(010) monoclinic CuGaSeS surface [#9], GaSeS-terminated, with Cu beneath
functional: r²SCAN
surface energy: 0.46 J/m^2

monoclinic ordered Hf₀.₅Zr₀.₅O₂ [#7], migration of the antimony interstitial, ordered ferroelectric, singly negative
functional: HSE06
remark: In r2SCAN a form with the displaced host atom further from the guest, or the host further rearranged, lies up to 0.4 eV below the lowest compact form
[0 0 1] migration barrier: 1.10 eV